{"compound": "NaAuTe", "space_group": "#194", "method": "r²SCAN + SOC", "remark": "The undoped crystal's own electrons and holes change the coefficient by 10 μV/K or more up to 10²⁰ per cm³ at 300 K, up to 10²⁰ at 600 K and up to 10²⁰ at 900 K, and the second set's often at heavier doping and lower temperature too. Those values, of which some even have their sign reversed, hang on the overlap, and on giving electrons and holes the same relaxation time. r2SCAN can close a real gap", "intrinsic thermopower at 300 K [μV/K]": -16, "intrinsic thermopower at 600 K [μV/K]": -41, "intrinsic thermopower at 900 K [μV/K]": -44}
{"compound": "cubic perovskite CsSrCl₃", "system": "holes", "method": "r²SCAN + SOC", "(S²σ/τ)_max at T = 300 K [×10¹⁰ W/(m K² s)]": 24, "(S²σ/τ)_max at T = 600 K [×10¹⁰ W/(m K² s)]": 40, "(S²σ/τ)_max at T = 900 K [×10¹⁰ W/(m K² s)]": 45}
{"compound": "orthorhombic perovskite SrNbO₃", "method": "r2SCAN", "mean force-constant self-term for Sr [N/m]": 72, "mean force-constant self-term for Nb [N/m]": 417, "mean force-constant self-term for O [N/m]": 176}
{"compound": "Na₂HfCl₆", "space_group": "#148", "system": "at 300 K", "method": "r²SCAN+rVV10", "κL along a [W/(m·K)]": 1.4, "b-axis lattice thermal conductivity [W/(m·K)]": 1.4, "lattice thermal conductivity along the c axis [W/(m·K)]": 0.48}